First-principles data

r²SCAN on a learned potential's paths run on La2MoO6 [P21/c], La migration by the interstitial mechanism, charge: 3, path: the easiest finished: migration energy barrier = 1.41 eV
r2SCAN meta-GGA run on AlN [P6_3mc, no. 186], boron interstitial migration, wurtzite, charge state -1, unpaired electrons: 2 (remark: If the spin changes on the way, to 0 unpaired electrons, the barrier in r2SCAN could be as low as 0.70 eV; In HSE06 the form with 0 unpaired electrons is 0.08 eV lower, and its own barrier is 0.64 eV) finished: (0 0 1) in-plane migration barrier = 1.88 eV, migration barrier ΔEm in all three dimensions (upper limit) = 2.54 eV